First-principles data

According to r2SCAN, AlGaZn4 (F-43m, #216) has a shortest Zn–Zn distance of 2.55 Å, a Zn–Al nearest-neighbor distance of 2.99 Å and a Zn–Ga nearest-neighbor distance of 2.99 Å.
According to r2SCAN, La3RuAu (Pnma) has a La–Ru nearest-neighbor distance of 2.49 Å and a La–Au nearest-neighbor distance of 3.16 Å.